compound, symmetry, functional, result, measured
ordered GeTe₀.₂Se₀.₈, No. 12, DFT (r2SCAN), V_zz(Te) -4.72 ×10²¹ V/m²; EFG asymmetry parameter η at the Te site 0.94, -
D019 Fe3Sn, P63/mmc, DFT (r2SCAN), volume magnetization μ_0M 1.64 T; spin polarisation at the Fermi level -33 %, saturation magnetisation = 1.48 T (300 K)
sodium strontium cobalt hydride NaSrCoH₆, No. 216, DFT (r2SCAN), ΔH_f -0.48 eV per atom, -
C₁₆H₁₄N₂O₄S, No. 2, r2SCAN+rVV10, ΔH_f -0.22 eV per atom, -
intermetallic Sr₃Au₂Al₃, No. 63, DFT (r2SCAN), Bader volume averaged over Sr sites 21.5 Å^3; Bader volume averaged over Au sites 39.4 Å^3; Bader volume averaged over Al sites 23.7 Å^3, -
nickel gold sulfide Ni₄AuS₈, No. 216, DFT (r2SCAN), ΔH_f -0.29 eV per atom, -
potassium lanthanum thorium sulfide K₃La₂ThS₆, No. 12, r2SCAN+rVV10, average net Bader charge per K atom 0.80 e; average net Bader charge per La atom 1.84 e; average net Bader charge per Th atom 2.24 e; average net Bader charge per S atom -1.39 e, -
rubidium calcium zinc fluoride Rb₃CaZn₂F₉, No. 164, r2SCAN with spin–orbit coupling, spin-orbit-induced spin splitting in the valence band 0.00 meV; valence-band spin-splitting coefficient α 0.00 eV Å; conduction-electron spin splitting 0.00 meV; spin-splitting coefficient α_CB 0.00 eV Å, -
Rb4Y3ScS8, R-3m, r2SCAN+rVV10, number of electrons in occupied 4p states per Rb atom 6.0; occupied Rb 4p band center relative to the valence band maximum -10.24 eV; number of electrons in occupied 4d states per Y atom 1.7; number of electrons in occupied 3d states per Sc atom 1.5; number of electrons in occupied 3p states per S atom 5.0; occupied S 3p band center relative to the valence band maximum -1.49 eV, -
GaV₄AsN₂, No. 187, DFT (r2SCAN), free-carrier plasma energy without interband screening 3.39 eV; minimum unscreened plasma energy over polarizations 2.58 eV; ħω of the lowest plasmon 17.03 eV; LSPR quality factor −ε′/ε″ (λ = 633 nm) 0.02; absorptance averaged over the solar spectrum in the opaque limit 41 %; visible light transmittance of a 10 nm film 23 %, -
Ti2Zn3, I4/mmm, DFT (r2SCAN), logarithmic volume derivative of the magnetic moment 0.85; K 112 GPa, -
Sr2MnTe2F2, P-4m2, DFT (r2SCAN), E(VB) − E(VB−1) in the spin channel of the valence-band maximum 0.35 eV, -